Calculations on monoclinic CdSn2S2Br2 (#12) with DFT (r2SCAN) yield a r2SCAN E_g w/o SOC of 2.00 eV.
Calculations on cubic V6IrPd intermetallic (#200) with DFT (r2SCAN) yield an ε″ (interband, 3 eV) of 18 and an ε″ (interband, 5 eV) of 9.3.